H out-diffusion at Si-terminated NiSi2(111), the most weakly bound atom of an adsorbed layer of 9.8 H atoms/nm² (5 per cell), with the others left on the surface, from its most stable site 2.58 to 5.16 Å deep to that up to 2.58 Å deep, no tunneling; r2SCAN+rVV10 + harmonic transition-state theory on rescaled rev-vdW-DF2 geometries and vibrations (remark: not checked against measurements; almost no barrier, so only a formal rate); log10 of the rate constant in s⁻¹ (200 °C): 12.8; log10 of the rate constant in s⁻¹ (300 °C): 12.8; log10 of the rate constant in s⁻¹ (400 °C): 12.8
gas-phase dissociative electron attachment e⁻ + TaCl2(NMe2) → TaCl(NMe2)⁻ + Cl; CCSD(T)//ωB97X-D3(BJ) (remark: not checked against measurements; a ground state's spin is unsure); thermochemical threshold energy at 0 K: 4.04 eV
t-Hf0.5Zr0.5O2:Lu (P42/nmc) with 6.25% Lu on the cation sublattice and 1.56% charge-compensating V_O on the O sublattice, -2% biaxial strain relative to the polar phase's (001) plane, lowest-energy orientation for this phase, one Hf15Zr15Lu2O63 SQS cell; r2SCAN+rVV10 (remark: this method missed its lab check); mean static permittivity (at fixed strain): 36.1; static permittivity normal to the film (at fixed strain, with its fourfold axis in the film's plane): 46.4; lowest principal static permittivity (at fixed strain): 20.0; middle principal static permittivity (at fixed strain): 41.3; highest principal static permittivity (at fixed strain): 47.1
clean Cu(111), reaction MoO2Cl2 → MoO2Cl* + Cl* at a full inhibitor layer of acetic acid (bound by AcOH → C2H3O2* + ½ H2; 6.7 per nm²), lateral cell area 1.48 nm², under 10 Pa of gas; transition-state theory on rev-vdW-DF2//r2SCAN+rVV10 (remark: not checked against measurements; from a constrained structure, not a true saddle; the inhibitors move aside, over an unknown barrier; the top may be a constrained point on the way into the layer; with estimated vibrations); Arrhenius activation energy of the reaction from the adsorbed state (400 °C): 0.71 eV; log10 of the rate constant of the reaction from the adsorbed state in s⁻¹ (400 °C): 8.0; log10 of the reverse rate constant in s⁻¹ (400 °C): 6.9; log10 of the forward rate per site in s⁻¹, ignoring the reverse reaction (400 °C): -2.5
aqueous reaction between the HF2⁻ anion and SiH3-H that breaks the Si–H bond, 3 extra explicit H2O, [etchant] = 1 M, associative pathway; PBE0-D3(BJ)/SMD//B3LYP-D4 (remark: this method missed its lab check); Gibbs energy of the reactant complex relative to the separated reactants (25 °C): 24.9 kJ/mol; Gibbs energy of the first transition state relative to the separated reactants (Si-F forms and 2 H transfers, 25 °C): 70.2 kJ/mol; Gibbs energy of the intermediate relative to the separated reactants (adduct, 25 °C): 63.4 kJ/mol; Gibbs energy of the second transition state relative to the separated reactants (Si-H breaks and H transfer, 25 °C): 65.7 kJ/mol; Gibbs energy of the product complex relative to the separated reactants (25 °C): -48.8 kJ/mol
α-cristobalite SiO2(101) with 4.9 single silanols per nm², O atom (in C6H20GeHfN3O3; bonded to H and Ge; donating an H bond to N; one of 2 alike) of the adsorbed product of the step Ge-O-H* + Hf(NMe2)4 → Ge-O-Hf(NMe2)3* + HNMe2 (earlier: GeCl4 binds at O-H and loses Cl as HCl, then H2O replaces the grafted group's Cl with OH, releasing HCl (three times)), coverage 0.61 per nm²; r2SCAN+rVV10 (remark: the product may have lower forms); bond length O-H: 0.99 Å; bond length O-Ge: 1.74 Å; hydrogen-bond length from H to its acceptor (donated to N): 1.96 Å; height above the adsorbate-free surface's top heavy atom: 2.7 Å
removal of one oxygen atom from an isolated AlOCl molecule to leave AlCl; CCSD(T)//ωB97X-D3(BJ) (remark: not checked against measurements); bond dissociation energy at 0 K: 4.34 eV
isolated slab with 6 metal-atom layers built from bulk P42/nmc Hf0.5Zr0.5O2 in the (001) orientation, bare slab biaxially strained by -3%, Hf and Zr on alternating cation planes, indices based on a 3.6 × 3.6 × 5.2 Å unit cell; r2SCAN+rVV10 (remark: not checked against measurements); surface energy (mean of both faces, relative to the equally strained crystal): 1.62 J/m²; energy relative to the bulk monoclinic (P21/c) phase without strain: 620.7 meV per cation; energy of the equally strained crystal that it was cut from relative to the bulk monoclinic (P21/c) phase without strain: 214.4 meV per cation; magnitude of the difference between its faces' vacuum levels: 0.00 eV